First-principles data

| Formula | Space group | Case | Method | Spread of the adsorption energy of O over BEEF-vdW's ensemble [eV] |
|---|---|---|---|---|
| monoclinic Ir3O8Rb2 | C2/m | (1 0 0) surface | the study of adsorption in BEEF-vdW (on RPBE's structures) | 0.14 |
| monoclinic Fe2Mn5 | C2/c | (0 1 0) surface | the study of adsorption in BEEF-vdW (on RPBE's structures) | 0.25 |